DFT results

| formula | symmetry | case | method | remark | result |
|---|---|---|---|---|---|
| FrCsKNbO$_4$ | I$\bar{4}$ | - | PBEsol | - | highest Γ-point phonon frequency of the simulation cell 796.4 cm⁻¹ |
| scheelite-type ScVO4 | I41/a | Al substituting for V, 1 in 8 | MS0 | - | total spin magnetic moment of the cell 2 μ_B; largest on-site spin moment 0.336 μ_B |
| TlIO$_4$(001) slab | I4$_1$/a | 12.6 Å film | r2SCAN | - | electron affinity 5.1 eV |
| KYO2 | P63/mmc | (11-20) surface, 5.1 Å film | HSE06 | - | electron affinity 1.0 eV |
| MgZn$_6$O$_7$ | R3m | neutral missing zinc atom (site 1 of 6), 42-atom cell | PBEsol | doubtful: the moment doesn't fit the electron count, so bands are partly filled on this k-mesh | calculated widest band gap in the vicinity of the Fermi level 0.730 eV; calculated energy separation between the highest filled and lowest empty states 0.000 eV |
| Y$_3$Au$_2$Zn | P4/mmm | - | r2SCAN | - | average DOS within approximately ±0.2 eV of the Fermi level 0.578 states/eV per atom |
| Sr2Sn2Bi | Cmmm | (110) surface, 8.7 Å film | HISS | - | calculated energy band gap 0.0 eV |
| Pd$_6$Cu$_5$Ge(010) slab | Cmmm | 6.3 Å film | HSE06 | - | calculated energy band gap 0.0 eV |